Computed values

Calculations on P21/c HfO2 with 3.12% of the cations replaced by Al and 3.12% by Nb (0 GPa, Hf30AlNbO64 quasirandom supercell, single configuration) with HSE06 on r2SCAN+rVV10 geometries (remark: not checked against measurements) yield a calculated E_g (counting any defect levels) of 4.52 eV. With HSE06 on r2SCAN+rVV10 geometries, we obtain for an α-PbO2-type TiO2 supercell (16 formula units) containing 1 Ca on the Ti sublattice and 1 oxygen vacancy (lowest in energy of the arrangements tried, cell shape and volume relaxed, space group P1) (remark: not checked against measurements; the α-PbO2-type cell is partly reconstructed; the α-PbO2-type cell's phonons weren't tested) a calculated E_g of 4.32 eV. With HSE06 on r2SCAN+rVV10 geometries, we obtain for anatase TiO2 co-doped with 1 Be on Ti and 2 F on O sites per 8 formula units (lowest in energy of the arrangements tried, cell shape and volume relaxed, space group P1) (remark: not checked against measurements) a calculated E_g of 3.80 eV. With r2SCAN meta-GGA, we obtain for polar o-HfO2 co-doped on the cation sublattice with La (12.5%) and W (6.25%) (0 GPa, Hf26La4W2O64 quasirandom supercell, single configuration) (remark: not checked against measurements) a calculated E_g (counting any defect levels) of 2.82 eV. Calculations on polar orthorhombic (Pca21) HfO2 ((101) film, biaxial strain ε = +1%, uniform switching, spacer layer becoming polar and polar layer becoming spacer) with HSE06 on r2SCAN+rVV10 geometries yield a calculated E_g (at the transition state) of 6.60 eV. Calculations on polar orthorhombic (Pca21) ZrO2 with Ge on 6.25% of the cation sites ((111) film at -2% biaxial strain, one quasi-random Zr30Ge2O64 cell) with DFT-LDA (remark: not checked against measurements) yield a calculated E_g (counting any defect levels) of 3.67 eV. Calculations on layered perovskite Sr2TiO4 (Ruddlesden-Popper type) with Zr occupying 1 of the Ti sites in every 4 formula units (unstressed P4/m structure) with DFT-LDA (remark: not checked against measurements) yield a calculated E_g of 2.02 eV. Calculations on monoclinic (P21/c) ZrO2 with Lu on 3.12% of the cation sites and Nb on 3.12% of the cation sites (stress-free, one quasi-random Zr30LuNbO64 cell) with r2SCAN meta-GGA (remark: not checked against measurements) yield a calculated E_g (counting any defect levels) of 3.46 eV.